DFT results

Formula & Symmetry & Theory & Result \\
\hline
LiTlI$_4$ & I$\bar{4}$ & r2SCAN+rVV10 & 6s orbital population per Tl atom (occupied states) 1.3; DOS-weighted average of E − E$_{VBM}$ over occupied Tl 6s states -6.03 eV; 6p orbital population per Tl atom (occupied states) 1.6; 5p orbital population per I atom (occupied states) 5.3; DOS-weighted average of E − E$_{VBM}$ over occupied I 5p states -1.28 eV \\
Rb$_3$NpSn$_2$Te$_6$ & C2/m & r2SCAN+rVV10 & 4p orbital population per Rb atom (occupied states) 6.0; band center ε_4p − E$_F$ of occupied Rb states -11.58 eV; 6d orbital population per Np atom (occupied states) 2.4; 5f orbital population per Np atom (occupied states) 4.0; band center ε_5f − E$_F$ of occupied Np states -1.21 eV; 5s orbital population per Sn atom (occupied states) 1.8 \\